Computed values

ZB gallium monoarsenide, Mg_Ga–B_Ga pair
functional: HSE
remark: shallow levels aren't counted
only stable charge: -1 e